Computed values

Formula	Space group	Case	Functional	Remark	Result
monoclinic hafnium oxide	-	Sn on the Hf site paired with S on the O site, charge +2, on the O site with 3 Hf at 2.04 to 2.14 Å, atom: S with 1 O at 1.72 Å and 4 Hf at 2.48 to 3.30 Å, part of the defect	HSE06 ΔSCF on r2SCAN geometries	such values missed their lab check, which had only other elements	S 2p binding energy minus that of sulfur substituting for oxygen in charge state 0 3.22 eV
protonolysis reaction Nb(NH2)2F3(g) + NH3(g) → Nb(NH2)3F2(g) + HF(g)	-	-	collision-limit rate theory on CCSD(T)//ωB97X-D3(BJ)	the same calculation in ωB97M-V missed its lab check on rates; no saddle was found, and the real rate may be far lower; a second search found a slower path, over a saddle	base-10 logarithm of an upper limit to the limiting high-pressure rate constant k∞ in cm³ molecule⁻¹ s⁻¹ at 100 °C -21.2; base-10 logarithm of an upper limit to the limiting high-pressure rate constant k∞ in cm³ molecule⁻¹ s⁻¹ at 200 °C -18.7; base-10 logarithm of an upper limit to the limiting high-pressure rate constant k∞ in cm³ molecule⁻¹ s⁻¹ at 300 °C -17.0; base-10 logarithm of an upper limit to the limiting high-pressure rate constant k∞ in cm³ molecule⁻¹ s⁻¹ at 400 °C -15.9
amorphous In-Ga-Zn-O (In:Ga:Zn = 4:2:3)	-	O atom (neighbours In at 2.05 Å (which has 5 O), In at 2.06 Å (5 O), In at 2.14 Å (5 O); 2.54 Å from the defect) at an O vacancy with one H 3.5 Å away (charge -1; as H on metal; the missing O was bonded to 3 In and 1 Zn; the metals nearest to the vacant site are In at 1.9 Å, In at 2.2 Å, In at 2.2 Å, In at 2.4 Å and Zn at 2.9 Å)	LAK on r2SCAN geometries	such values missed their lab check; a learned potential made the glass; it may ionize in a larger cell; metals trap two of the electrons, and in HSE06 such forms are almost never as stable as charge +1	¹⁷O quadrupole coupling C_Q (eQV_zz/h) 2.77 MHz; quadrupole asymmetry parameter η 0.23
wurtzite AlN	P63mc	Zr on Al's site next to a vacancy of Al, charge -1, spin 1/2, about C1 symmetry, nucleus: N with 3 Al at 1.87 to 1.89 Å, with the most spin	PBEsol on HSE06 geometries	-	¹⁴N isotropic hyperfine coupling constant 18.3 MHz; dipolar hyperfine coupling T of ¹⁴N (A∥ = A_iso + 2T) 28.3 MHz; e²Qq/h (¹⁴N) 3.95 MHz; Voronoi spin population of the atom 0.632 electrons
α-Al2O3	R-3c	Mg on Al's site next to a vacancy of O, net spin 0 μB at charge +1 and 1 μB at charge 0	DFT-r2SCAN	such barriers missed their lab check, and real ones can be far lower	Eb (Marcus), electron capture, q = +1 1.04 eV; classical hole-capture energy barrier from the crossing of the configuration-coordinate curves, initial charge 0 0.43 eV; hole capture barrier from Marcus theory (initial charge state 0) 0.37 eV
amorphous In-Ga oxide (In:Ga = 1:5)	-	O vacancy with one H 3.1 Å away (charge 0; as a hydroxyl; the missing O was bonded to 1 In and 2 Ga; the metals nearest to the vacant site are Ga at 1.5 Å, Ga at 1.5 Å, Ga at 3.0 Å, In at 3.0 Å and In at 3.4 Å)	HSE06 on r2SCAN geometries	not checked against measurements; a learned potential made the glass; this form is never the stable one in HSE06	standard deviation of the full EPR spectrum due to In, Ga and H hyperfine splittings 157.9 mT; residual In, Ga and H hyperfine-induced ESR width without the dominant nucleus (SD of the full spectrum about its centre) 24.7 mT; participation ratio (PR) of the spin density as a fraction of a roughly 180-atom cell 0.018
c-indium oxide	-	O interstitial paired with interstitial H, net spin 0 μB at charge +1 and 1 μB at charge 0, in a metastable form at charge +1	DD-r2SCAN	a lower electronic state was found; one charge is never the lowest (negative U); one vibration describes it poorly; the host also self-traps holes; such barriers missed their lab check, and real ones can be far lower	classical hole-capture energy barrier from the crossing of the configuration-coordinate curves, initial charge 0 0.28 eV
perovskite-type BaZrO3 in which hafnium replaces 2 of the zirconium atoms in 8 formula units	-	one quasi-random cell, stress-free, space group Cmcm, pseudocubic axes a ≤ b ≤ c, single domain at 0 K and fixed strain	DFT (LDA)	not checked against measurements; its symmetry isn't settled	secant permittivity along a between ±1 MV/cm 46.9; induced polarization along the a axis at E = 1 MV/cm 4.07 μC/cm2; energy storage density (ESD) for a field of 1 MV/cm parallel to a 2.03 J/cm³